Simulation summary

According to HSE, a (100)-oriented surface of CaLa₂ThN₄ in I4/mmm (5.1 Å slab) has an ionization potential of 3.03 eV.
According to GGA-PBEsol, sulfur on the oxygen site (site 5 of 6) in MgZnSnO₄ in Cm (substitution level 1/16) has a substitution energy of 3.09 eV.